DFT results

Tl2InN3O6 in C2 was studied in MACE-MPA-0 (machine-learned potential), where its max. Γ phonon freq. (computed cell) equals 1282 cm^-1. Rh8Al5Ga3 intermetallic in P1 was studied in GGA-PBEsol, where its max. Γ phonon freq. (computed cell) equals 371.8 cm^-1 and its energy of mixing ΔE_mix (reference states: RhAl and RhGa, both in space group P213) equals -0.961 meV atom⁻¹. BrIK in C2/m was studied in GGA-PBEsol, where its max. Γ phonon freq. (computed cell) equals 184.6 cm^-1 and its energy of mixing ΔE_mix (reference states: KBr2 and KI2, both in space group C2/m) equals -39.49 meV atom⁻¹. H3LiS2 in C2/m was studied in MACE-MPA-0+D3(BJ) (machine-learned potential) (remark: doubtful: it relaxed to a cell whose proportions differ from the given one's by over 8%), where its max. Γ phonon freq. (computed cell) equals 2539 cm^-1. Li6P2SeTe7 in Pm was studied in GGA-PBEsol, where its max. Γ phonon freq. (computed cell) equals 399.8 cm^-1. Hf12Ir3Pt intermetallic in Fm-3 was studied in PET-MAD-S 1.6 (machine-learned potential), where its max. Γ phonon freq. (computed cell) equals 209.9 cm^-1 and its energy of mixing ΔE_mix (reference states: Hf3Pt and Hf3Ir, both in space group Pm-3n) equals -2.915 meV atom⁻¹. Within PET-MAD-S 1.6+D3(BJ) (machine-learned potential), Sn4CdHg3Se8 in R3m is found to have a max. Γ phonon freq. (computed cell) of 218.1 cm^-1 and an energy of mixing ΔE_mix (reference states: SnHgSe2 and SnCdSe2, both in space group R3m) of -0.816 meV atom⁻¹. Ga4Al4As6BiSb in Pm was studied in GFN1-xTB (tight binding), where its max. Γ phonon freq. (computed cell) equals 378.9 cm^-1 and its energy of mixing ΔE_mix (reference states: Ga2Al2As3Sb and Ga2Al2As3Bi, both in space group R3m) equals -2.116 meV atom⁻¹. KNa2GaH6 in Fm-3m was studied in PET-OMAD-S (machine-learned potential), where its max. Γ phonon freq. (computed cell) equals 1528 cm^-1. Within r2SCAN+rVV10, Al5BN6 in P-62m is found to have a max. Γ phonon freq. (computed cell) of 1064 cm^-1. Within r²SCAN, Ca4Pb6As6O24BrCl in P-3 is found to have a max. Γ phonon freq. (computed cell) of 891.4 cm^-1 and an energy of mixing ΔE_mix (reference states: Ca2Pb3As3O12Cl and Ca2Pb3As3O12Br, both in space group P63/m) of -0.199 meV atom⁻¹. Within MACE-MPA-0 (machine-learned potential), the cesium aluminum gallium hydride Cs4AlGa3H8 in Cm is found to have a max. Γ phonon freq. (computed cell) of 1541 cm^-1 and an energy of mixing ΔE_mix (reference states: CsAlH2 and CsGaH2, both in space group Cmcm) of -0.854 meV atom⁻¹. Within r²SCAN, H3LiO6Si2 in Fdd2 is found to have a max. Γ phonon freq. (computed cell) of 3637 cm^-1. F4H2K3Sc in C2/m was studied in GGA-PBEsol, where its max. Γ phonon freq. (computed cell) equals 1207 cm^-1. Ba4Co2Cu4O4SSe3 in Amm2 was studied in PET-OMat-S (machine-learned potential) (remark: doubtful: it relaxed to a cell whose proportions differ from the given one's by over 8%), where its max. Γ phonon freq. (computed cell) equals 527.9 cm^-1 and its energy of mixing ΔE_mix (reference states: Ba2Cu2CoO2S2 and Ba2Cu2CoO2Se2, both in space group I4/mmm) equals -0.918 meV atom⁻¹. N3OY8 in C222 was studied in SevenNet-0 (machine-learned potential), where its max. Γ phonon freq. (computed cell) equals 406.4 cm^-1 and its energy of mixing ΔE_mix (reference states: Y2O and Y2N, both in space group I41/amd) equals 5.298 meV atom⁻¹. TaTi3V4Si4 in I4mm was studied in PET-MAD-S 1.6 (machine-learned potential), where its max. Γ phonon freq. (computed cell) equals 421.8 cm^-1 and its energy of mixing ΔE_mix (reference states: TaVSi and TiVSi, both in space group P4/nmm) equals -4.800 meV atom⁻¹. Within PET-OMAD-S (machine-learned potential), AgAs2Na5S8 in Pm is found to have a max. Γ phonon freq. (computed cell) of 420.3 cm^-1 and an energy of mixing ΔE_mix (reference states: Ag3AsS4 and Na3AsS4, both in space group Pmn21) of 6.786 meV atom⁻¹. AgB2S6Sr2 in C2/m was studied in PET-OMAD-S (machine-learned potential), where its max. Γ phonon freq. (computed cell) equals 897.6 cm^-1. Within MACE-MPA-0 (machine-learned potential), Al2In2N8ScY3 in P2/m is found to have a max. Γ phonon freq. (computed cell) of 621.4 cm^-1. Within PET-OMat-S (machine-learned potential), Al4BN4P in Cm is found to have a max. Γ phonon freq. (computed cell) of 865.6 cm^-1. Ba2O5S in C2 was studied in MACE-MPA-0 (machine-learned potential), where its max. Γ phonon freq. (computed cell) equals 812.7 cm^-1. Within SevenNet-l3i5 (machine-learned potential), HfO2S6TiZr2 in C2 is found to have a max. Γ phonon freq. (computed cell) of 649.9 cm^-1. CaCdMg2Se3Te in Immm was studied in PET-MAD-S 1.6 (machine-learned potential), where its max. Γ phonon freq. (computed cell) equals 262.3 cm^-1.